Computed values

amorphous oxide of Ga and Zn in the atomic ratio 2:1, Ga atom (bonded to 4 O; 2.44 Å from the defect) at interstitial H (charge -1; as a hydroxyl; nearest metals Ga at 2.4 Å, Ga at 2.4 Å, Ga at 2.6 Å, Ga at 2.9 Å and Ga at 3.0 Å) by HSE06 on r2SCAN geometries (remark: such values missed their lab check; a learned potential made the glass; metals trap two of the electrons; includes a lasting rearrangement of the glass) → NQCC C_Q for Ga-71 23.1 MHz
amorphous 1:4:1 indium-gallium-zinc oxide, Ga atom (neighbours O at 1.81, 1.87, 1.93, 2.03 and 2.05 Å; nearest metal Ga at 2.88 Å; 2.51 Å from the defect) at interstitial H (charge +1; as a hydroxyl; nearest metals Ga at 2.5 Å, Ga at 2.5 Å, Ga at 2.8 Å, Ga at 2.8 Å and In at 3.0 Å) by HSE06 on r2SCAN geometries (remark: such values missed their lab check; a learned potential made the glass) → NQCC C_Q for Ga-71 -23.0 MHz, electric-field-gradient (EFG) asymmetry η 0.01
amorphous In-Ga oxide (In:Ga = 1:2), Ga atom (bonded to 5 O at 1.88 to 2.02 Å) (the higher in coupling of 2 such), defect-free, quenched sample 5 by r2SCAN with semicore states (remark: such values missed their lab check; a learned potential made the glass) → NQCC C_Q for Ga-71 17.2 MHz